Simulation summary

Fe2 I1 P1 (P$\bar{6}$m2) / GGA-PBE / density of states within about 0.2 eV of the Fermi level 0.873 states/eV per atom / mean Fermi velocity 2.253 10⁵ m/s / spin polarisation near the Fermi level -44.37 % / largest spin moment on one atom 1.845 μB
Ba2 In1 O6 Re1 (Fm$\bar{3}$m) / DFT-LDA / density of states within about 0.2 eV of the Fermi level 0.431 states/eV per atom / spin polarisation near the Fermi level 89.12 % / largest spin moment on one atom 1.415 μB
TaTiN2 (P4/mmm), +2.4% biaxial strain in the (001) plane / DFT-LDA / density of states within about 0.2 eV of the Fermi level 0.437 states/eV per atom / mean Fermi velocity 8.387 10⁵ m/s / mean in-plane stress, positive in tension 17.89 GPa
Ru1 W3 (P2/m), +3.6% shear deformation between [010] and [100] / TPSS / density of states within about 0.2 eV of the Fermi level 0.858 states/eV per atom / mean Fermi velocity 4.453 10⁵ m/s
Mo1 S2 Se2 Ta1 (P3m1), (0001) biaxial strain, ε = -2.25% / DFT-LDA / density of states within about 0.2 eV of the Fermi level 0.447 states/eV per atom
Ga1 Sb1 Se1 Te2 (Imm2), ε = +1.5% along [001], all other strain components zero / PBE+D3 (remark: doubtful) / density of states within about 0.2 eV of the Fermi level 0.352 states/eV per atom
delafossite PtCoO$_{2}$ / DFT-LDA (remark: doubtful) / density of states within about 0.2 eV of the Fermi level 0.157 states/eV per atom / mean Fermi velocity 6.621 10⁵ m/s
HfTaN2 (P-6m2) / GGA-PBE / density of states within about 0.2 eV of the Fermi level 0.333 states/eV per atom / mean Fermi velocity 4.797 10⁵ m/s
HfTiGeSi3 (C2), -2.4% biaxial strain in the (010) plane, other dimensions held / GGA-PBE / density of states within about 0.2 eV of the Fermi level 0.331 states/eV per atom / energy relative to the unstrained cell 24.53 meV/atom / mean in-plane stress, positive in tension -10.91 GPa
Hf2Ta2NbC5 (R-3m), +1% biaxial strain in the (0001) plane / GGA-PBE / density of states within about 0.2 eV of the Fermi level 0.255 states/eV per atom / energy relative to the unstrained cell 4.313 meV/atom / mean in-plane stress, positive in tension 5.898 GPa
Hf1 Mo1 N2 (P$\bar{6}$m2), under an applied pressure of 12 GPa / LAK / density of states within about 0.2 eV of the Fermi level 0.225 states/eV per atom / mean Fermi velocity 2.186 10⁵ m/s
NiAg3 (P4/mmm) / DFT-LDA (remark: doubtful) / density of states within about 0.2 eV of the Fermi level 0.525 states/eV per atom
Bi2SbTe3 (P-3m1), -2.4% biaxial strain in the (0001) plane / GGA-PBEsol (remark: doubtful) / density of states within about 0.2 eV of the Fermi level 0.655 states/eV per atom
L11 PtPd (R-3m), at 3 GPa / AM05 / density of states within about 0.2 eV of the Fermi level 1.824 states/eV per atom / mean Fermi velocity 3.555 10⁵ m/s
Cd2 Zr1 (Fd$\bar{3}$m), using the ZrZn$_{2}$ cell parameters / DFT-LDA / density of states within about 0.2 eV of the Fermi level 1.192 states/eV per atom
Ni3 Pt1 (Pm$\bar{3}$m), using the MnNi$_{3}$ cell parameters / DFT-LDA / density of states within about 0.2 eV of the Fermi level 1.618 states/eV per atom / spin polarisation near the Fermi level -41.62 % / largest spin moment on one atom 0.468 μB
Co4 Nb1 Ta1 (F$\bar{4}$3m) / r²SCAN / density of states within about 0.2 eV of the Fermi level 0.729 states/eV per atom / spin polarisation near the Fermi level 13.81 % / largest spin moment on one atom 1.466 μB
Cr1 Cs2 S2 (Ibam) / DFT-LDA / density of states within about 0.2 eV of the Fermi level 0.556 states/eV per atom / spin polarisation near the Fermi level 99.83 % / largest spin moment on one atom 3.099 μB
cubic SrRuO$_{3}$ (Pm$\bar{3}$m) / GGA-PBE / density of states within about 0.2 eV of the Fermi level 0.446 states/eV per atom / spin polarisation near the Fermi level -4.41 % / largest spin moment on one atom 1.005 μB [experiment: SrRuO3 (perovskite, Pnma): ordered moment 1.4 μB (for Ru, neutron diffraction)]
HfZrV2Si4 (Pm) / DFT-LDA / density of states within about 0.2 eV of the Fermi level 0.647 states/eV per atom
AlB2-type ZrB2 (P6/mmm), -3.6% biaxial strain in the (0001) plane / rSCAN / density of states within about 0.2 eV of the Fermi level 0.089 states/eV per atom / energy relative to the unstrained cell 50.35 meV/atom / mean in-plane stress, positive in tension -23.07 GPa
O4 Ti1 W1 (Cmmm), ε = +2.4% along [010], all other strain components zero / GGA-PBE / density of states within about 0.2 eV of the Fermi level 0.642 states/eV per atom / energy relative to the unstrained cell 8.038 meV/atom / uniaxial stress, positive in tension 9.201 GPa
Hf1 Mo2 N4 W1 (P3m1), under an applied pressure of 10 GPa / r²SCAN / density of states within about 0.2 eV of the Fermi level 0.333 states/eV per atom
Hf3 Pt1 (P6$_{3}$/mmc) / GGA-PBEsol / density of states within about 0.2 eV of the Fermi level 1.026 states/eV per atom